First-principles data

1. InAlP2 [P3m1], -1.6% biaxial strain in the (0001) plane: GLLB-SC average electron effective mass 0.37 m₀
2. cubic CaPd [Pm-3m], on the lattice of CaCd: DFT-r2SCAN C44 7.92 GPa, intraband plasma frequency ωp (isotropic average) 4.412 eV, directionally averaged resistivity–mean free path product 19.50 10⁻¹⁶ Ω m², Hill-averaged Poisson ratio 0.215, isotropic aggregate VP 2.621 km/s, polycrystalline transverse sound velocity 1.579 km/s